Simulation summary

Compound; Space group; Method; Result
C12H12Br2CdN2O2; P-1, no. 2; r2SCAN+rVV10; mean electron effective mass 2.60 electron masses
La5Se6; C2/m, no. 12; r2SCAN+rVV10; formation energy -2.27 eV per atom
Cu2Mg(PO4)2; P1; DFT (r2SCAN); "elastic constant (C45) -7.6 GPa; elastic constant (C46) 5.0 GPa; elastic constant (C56) -7.0 GPa"
La2Ir3GaGe4; P-4m2, no. 115; DFT (r2SCAN); "reflectance (450 nm) 43 %; reflectance (550 nm) 44 %; reflectance (633 nm) 53 %; reflectance (650 nm) 54 %"
PbGeI4; C2/m; hybrid DFT (HSE06); "calculated least direct gap 2.73 eV; calculated band gap with spin-orbit coupling 2.24 eV; calculated least direct gap with spin-orbit coupling 2.24 eV"
Pt3Si; P21/m, no. 11; DFT (r2SCAN); "plasma frequency 4.51 eV; rms Fermi velocity 5.82 ×10⁵ m/s; resistivity times mean free path 14.8 ×10⁻¹⁶ Ω m²; lowest plasma frequency 3.76 eV; highest plasma frequency 5.19 eV; resistivity times mean free path along best axis 11.6 ×10⁻¹⁶ Ω m²"
PdInF6; P-1, no. 2; DFT (r2SCAN); "elastic constant (C24) -17.0 GPa; elastic constant (C25) 2.0 GPa; elastic constant (C26) 0.0 GPa; elastic constant (C34) -4.8 GPa; elastic constant (C35) 3.0 GPa; elastic constant (C36) -2.0 GPa"
FePt5Cu2; I4/mmm, no. 139; DFT (r2SCAN); bulk modulus 230 GPa
TaMo3; Cmmm; DFT (r2SCAN); formation energy -0.13 eV per atom
CaRh6Zn5; Immm, no. 71; DFT (r2SCAN); "reflectance (450 nm) 49 %; reflectance (550 nm) 51 %; reflectance (633 nm) 51 %; reflectance (650 nm) 52 %"
AgAuHF6; P1, no. 1; DFT (r2SCAN); "nearest neighbours (H–F) 1.02 Å; nearest neighbours (Au–F) 1.92 Å; nearest neighbours (Ag–F) 2.03 Å"
SrMg6Au4; P-6m2, no. 187; DFT (r2SCAN); "plasma frequency 4.63 eV; rms Fermi velocity 6.01 ×10⁵ m/s; resistivity times mean free path 15.8 ×10⁻¹⁶ Ω m²; lowest plasma frequency 3.65 eV; highest plasma frequency 6.13 eV; resistivity times mean free path along best axis 10.2 ×10⁻¹⁶ Ω m²"
V2Ru3Pd3; Pmmm, no. 47; DFT (r2SCAN); net magnetic moment 0.00 μB per atom
CaPa2MoO8; Cmmm, no. 65; DFT (r2SCAN); "field gradient Vzz (Ca) 4.90 ×10²¹ V/m²; field gradient's asymmetry (Ca) 0.65; quadrupole coupling size (Ca) 4.83 MHz; highest NQR line (Ca) 0.990 MHz; field gradient Vzz (Mo) 7.32 ×10²¹ V/m²; field gradient's asymmetry (Mo) 0.67"
CsKZrCl6; P-31c, no. 163; r2SCAN+rVV10; volume 35.5 Å³ per atom
Mo2Rh3Ir3; Pm, no. 6; DFT (r2SCAN); states at Fermi level with spin-orbit coupling 0.68 per eV per atom